DFT results

crystal, symmetry, system, functional, remark, result, experimental value
half-Heusler YNiBi, -, -3% biaxial strain in the (001) plane, r2SCAN+rVV10, -, strain energy 28.70 meV/atom; mean in-plane stress σ∥ (positive = tensile) -7.362 GPa, -
orthorhombic SrCuOSe, Cmcm, on the lattice of SrCuOS, DFT-PBE, -, DOS within ~0.2 eV of EF 0.287 states/eV per atom, -
monoclinic PtCu5, C2/m, -, DFT-r2SCAN, -, DOS(EF) 0.338 states/eV per atom, -
monoclinic Cd2Zn2Se3Te, Cm, "-4.5% biaxial strain in the (001) plane, other dimensions held", DFT-PBEsol, -, strain energy 43.99 meV/atom; mean in-plane stress σ∥ (positive = tensile) -6.355 GPa, -
Ba2LaNbO6, Fm-3m, -, RPBE, -, lowest ω_opt(Γ) (< 0 if imaginary) -127.5 cm⁻¹, -
wurtzite InN, P63mc, -, WC, -, E_f 0.01 eV atom⁻¹, "formation enthalpy = -21 kJ/mol (wurtzite, 298 K)"
GeTiO4, Cmmm, on the lattice of GeSiO4, DFT-PBE, -, "calculated direct gap Eg,dir 1.501 eV", -
orthorhombic CsTiOSe, Pmm2, -, optB88-vdW, -, net spin moment 0.21 Bohr magnetons per atom, -
1T-platinum diselenide, P-3m1, -, PBE+D3(BJ), -, DOS within ~0.2 eV of EF 0.246 states/eV per atom; average Fermi velocity 4.807 10⁵ m/s, -
orthorhombic GeSi2O6, C222, "+1.6% biaxial strain in the (001) plane, other dimensions held", HSE06@PBE, -, "calculated direct gap Eg,dir 6.490 eV", -
hexagonal NaLiTe2, P6_3/mmc, -1.5% biaxial strain in the (0001) plane, MACE-MPA-0 (machine-learned potential), -, atomic volume 27.8 Å3/atom, -
orthorhombic zinc silicon nitride, -, +0.8% biaxial strain in the (010) plane, TASK, -, calculated band-gap energy 4.54 eV, -
ZnHgTe2, P3m1, -, DFT-PBEsol, -, E_f -0.24 eV atom⁻¹, -
cubic strontium titanate, -, +1.6% biaxial strain in the (001) plane, PET-OMat-S (machine-learned potential), -, strain energy 6.430 meV/atom; mean in-plane stress σ∥ (positive = tensile) 5.085 GPa, -
orthorhombic ruthenium diboride, -, +1% uniaxial strain along [001], DFT-PBEsol, without LO-TO splitting, top zone-centre optical mode 841 cm⁻¹, -
cubic GdLaPd4, F-43m, "+2% biaxial strain in the (001) plane, other dimensions held", PET-OMat-S (machine-learned potential), -, strain energy 10.82 meV/atom; mean in-plane stress σ∥ (positive = tensile) 4.091 GPa, -
tetragonal HfZr3O8, P-42m, -, r2SCAN+D3(BJ), -, electron band mass 0.85 m_e, -
trigonal In3PAs2, P3m1, -, DFT-PBEsol, -, unit-cell parameter a 4.256 Å; cell parameter along the c axis 10.43 Å; D_calc 5.328 g/cm^3; mean NN distance 2.591 Å, -
trigonal ZnGeNAs, P3m1, at 7.5 GPa, DFT-PBE, -, atomic volume 16.0 Å3/atom, -
CuPt-ordered Ga2PAs, -, -1% biaxial strain in the (0001) plane, DFT-PBEsol, -, atomic volume 21.0 Å3/atom, -
hexagonal TaGaP, P-62m, -, DFT (LDA), -, DOS within ~0.2 eV of EF 0.463 states/eV per atom, -
orthorhombic Hf3SiO8, Cmmm, Pmmn order, DFT-HSE06, doubtful: it includes the strain energy of another functional's geometry, energy relative to the ordered Immm structure -6.202 meV/atom, -
tetragonal FePtNi3, I4mm, +1% biaxial strain in the (001) plane, EAM (force field), -, atomic volume 11.5 Å3/atom, -
Hf2SnS3Se3, -, "atomically thin sheet, +3% biaxial strain in its plane", GLLB-SC, -, calculated band-gap energy 1.44 eV, -